With HSE06, we obtain for a defect pair of indium-site magnesium and indium-site zinc in cubic indium(III) oxide a trap level E_t − E_v (0/2-) of 1.73 eV and a trap depth E_c − E_t (0/2-) of 0.88 eV.
Calculations on a zinc-on-tantalum antisite in Zn2TaN3 (Cmc21) with r2SCAN with HSE06 band edges yield a number of unpaired spins in charge state +3 of 0.00, a number of unpaired spins in charge state +2 of 1, a number of unpaired spins in charge state +1 of 0.00, a number of unpaired spins in charge state -1 of 0.00, a number of unpaired spins in charge state -2 of 1 and a number of unpaired spins in charge state -3 of 0.00.
Calculations on a (100) slab of LaMg4Rh (Pmma) (terminated by Mg over Mg and LaMgRh) with r2SCAN yield an E_vac − E_F of 3.2 eV.
Calculations on a native germanium interstitial in kyanite-type Al2GeO5 (P-1) with HSE06 (remark: further charges may be stable) yield a trap level E_t − E_v (4+/2+) of 3.25 eV, a trap depth E_c − E_t (4+/2+) of 2.79 eV, a trap level E_t − E_v (2+/0) of 4.56 eV and a trap depth E_c − E_t (2+/0) of 1.48 eV.
Calculations on a random solid solution of Y0.125Gd0.875NbO4 (C2/c) with r2SCAN yield a volume per atom of 13 Å³ per atom.
Calculations on interstitial H in Ga3AlP4 (I-42m) (in the growth that favours it most) with r2SCAN with HSE06 band edges yield a formation energy at the VBM for charge state +1 of 1.02 eV and a formation energy at the VBM for charge state -1 of 3.55 eV.
Calculations on RhTeAt (C2/m) with r2SCAN+rVV10 yield a monolayer EA of 4.18 eV, a layer thickness between outermost atomic planes of 3.28 Å, a layer strain upon isolation from the bulk of -0.7 %, a basal spacing of the crystal of 6.30 Å and a shortest distance between atoms in adjacent layers of 3.98 Å.
With r2SCAN with HSE06 band edges, we obtain for a hydrogen interstitial in MgZnO2 (R-3m) (under the most favorable growth conditions for the defect) (remark: further charges may be stable) a formation energy at the VBM for charge state +1 of -0.87 eV and a formation energy at the VBM for charge state -1 of 7.64 eV.
With r2SCAN+U+rVV10, we obtain for NaV3Br8 (R-3m) a V atomic magnetic moment μ(V) of 2.39 μ_B.
Calculations on a (10-11) slab of Eu2PI (R-3m) (terminated by half a plane of I over Eu) with r2SCAN+rVV10 yield an average surface stress (f_xx + f_yy)/2 (positive in tension) of 0.2 N/m.
Calculations on a (101) slab of Zr2Ni2InSb (I-42d) (terminated by Ni over ZrSb, from the bulk band edges) with r2SCAN yield an electron affinity (EA) of 3.6 eV.
Calculations on calcium-site chromium in cubic dicalcium germanide with r2SCAN with HSE06 band edges yield a number of unpaired spins in charge state +2 of 2, a number of unpaired spins in charge state +1 of 3, a number of unpaired spins in charge state 0 of 4 and a number of unpaired spins in charge state -1 of 5.
With HSE06, we obtain for a native titanium interstitial in hafnium titanate (I41/a) (remark: further charges may be stable) a trap level E_t − E_v (+/0) of 4.53 eV and a trap depth E_c − E_t (+/0) of 0.44 eV.
With r2SCAN, we obtain for a (11-20) slab of Ba7CaIr2O12 (R32) (terminated by 2 Ba over 2 O, from the bulk band edges) (remark: The ionisation energy lies outside the usual range, so it may be wrong) an electron affinity (EA) of 2.0 eV.
With r2SCAN+U+rVV10, we obtain for NiSnF4 (C2) an energy of exfoliation of 33.9 meV Å⁻², a per-atom exfoliation energy of 75 meV atom⁻¹ and an exfoliation energy without layer relaxation of 51.7 meV Å⁻².
Calculations on a random solid solution of GaP0.067N0.933 (P63mc) with r2SCAN yield a volume per atom of 12 Å³ per atom.